Simulation summary

LaMg4Ga2 (P42/mnm, tetragonal) by r²SCAN -> formation energy -0.34 eV/atom
Tl3PaPu3Se8 (R-3m, rhombohedral) by r2SCAN+rVV10 -> formation energy -1.43 eV/atom
double perovskite He2CaZrF6 by r²SCAN -> formation energy -3.29 eV/atom
CsPb (I41/acd, tetragonal) by r²SCAN -> formation energy -0.41 eV/atom
CuAl4 (I4/m, tetragonal) by r²SCAN -> formation energy -0.02 eV/atom
C4H4O5N (P-1) by r2SCAN+rVV10 -> formation energy -0.78 eV/atom
Zr4Ti2Sn3C3 (C2/c, monoclinic) by r²SCAN -> formation energy -0.83 eV/atom
La3Ni2Pt2Ge4 (Immm, orthorhombic) by r²SCAN -> formation energy -0.97 eV/atom
Nb2GaAl (P21/m, monoclinic) by r²SCAN -> formation energy -0.37 eV/atom
C16H12Cl2CuN2O6 (P-1) by r2SCAN+rVV10 -> formation energy -0.15 eV/atom
ScV6Sn6 (P6/mmm, hexagonal) by r²SCAN -> formation energy -0.24 eV/atom
VMo2Rh3 (Cmmm, orthorhombic) by r²SCAN -> formation energy -0.25 eV/atom